- B2CTe (P3m1): rev-vdW-DF2 D(E) averaged from about 0.2 eV below to about 0.2 eV above E<sub>F</sub> 0.223 states/eV per atom, average Fermi velocity 6.197 10⁵ m/s
- RhCo2 (Immm): PBEsol formation enthalpy 0.08 eV atom⁻¹
- Hf<sub>4</sub>ZrNbN<sub>6</sub> (P3m1, #156): r2SCAN D(E) averaged from about 0.4 eV below to about 0.4 eV above E<sub>F</sub> 0.306 states/eV per atom
- silicon(IV) selenide (Ibam, #72), neutral vacant Se site, 48-atom cell, Si-rich: rev-vdW-DF2 (remark: doubtful: it includes the strain energy of another functional's geometry) defect formation enthalpy ΔH<sub>f</sub> 1.38 eV